DFT results

The O vacancy in rhombohedral indium gallium zinc oxide [R3m, rhombohedral] (ordered cell, site: O (nearest neighbors 1 Ga, 3 In), charge state: 0) was studied in PBEsol (partly with r²SCAN force constants) + T-matrix (remark: not checked against measurements; the real, disordered material conducts heat much less well; a lower structure may have been missed; this charge state may not be the stable one), where its ν_res for phonon scattering equals 2.0 THz. Substitutional Bi in diamond (carbon) (q = +1) was studied in r²SCAN + T-matrix (remark: not checked against measurements), where its ν_res for phonon scattering equals 5.0 THz. Mg substituting for Be in wurtzite beryllium oxide [P63mc, hexagonal] (q = -2) was studied in PBEsol (partly with r²SCAN force constants) + T-matrix (remark: not checked against measurements; the defect's scattering is probably a little low; a weak resonance can come from the cell's size), where its ν_res for phonon scattering equals 3.8 THz. Within PBEsol (partly with r²SCAN force constants) + T-matrix, Ge substituting for B in c-boron phosphide (q = +1) (remark: not checked against measurements; from a small supercell, whose images affect the defect strongly) is found to have a ν_res for phonon scattering of 4.7 THz. Ga substituting for In in ZB indium phosphide (neutral charge state) was studied in r²SCAN + T-matrix (remark: not checked against measurements), where its ν_res for phonon scattering equals 2.9 THz. Mo on Ga's site in wurtzite GaN [P63mc] (charge +1, 2 unpaired electrons) was studied in r²SCAN + T-matrix (remark: not checked against measurements; the defect's scattering is probably a little low; a weak resonance can come from the cell's size; leaves out scattering by the defect's spin or reorientation), where its ν_res for phonon scattering equals 3.2 THz. Within HSE06 (partly with r²SCAN force constants) + T-matrix, P on B's site in BN [F-43m] (neutral) (remark: not checked against measurements; from a small supercell, whose images affect the defect strongly) is found to have a ν_res for phonon scattering of 9.3 THz. S substituting for O in cubic magnesium oxide [Fm-3m, cubic] (neutral charge state) was studied in r²SCAN + T-matrix (remark: not checked against measurements), where its ν_res for phonon scattering equals 6.9 THz. Within HSE06 (partly with r²SCAN force constants) + T-matrix, Cr substituting for Al in wurtzite aluminum nitride [P63mc, hexagonal] (+1 charge state with 2 unpaired e⁻) (remark: not checked against measurements; the defect's scattering is probably a little low; a weak resonance can come from the cell's size; leaves out scattering by the defect's spin or reorientation) is found to have a ν_res for phonon scattering of 5.8 THz. Within r²SCAN + T-matrix, substitutional Y in diamond cubic silicon (defect charge -1, Y relaxes away from the ideal site) (remark: not checked against measurements; rough, as an atom is too loosely held to be harmonic) is found to have a ν_res for phonon scattering of 1.0 THz. Hf substituting for Si in 3C-silicon carbide (neutral charge state) was studied in PBEsol (partly with r²SCAN force constants) + T-matrix (remark: not checked against measurements; from a small supercell, whose images affect the defect strongly), where its ν_res for phonon scattering equals 3.5 THz. Within r²SCAN + T-matrix, C substituting for P in zinc-blende aluminum phosphide (q = -1) (remark: not checked against measurements; the defect's scattering is probably a little low; a weak resonance can come from the cell's size) is found to have a ν_res for phonon scattering of 6.6 THz.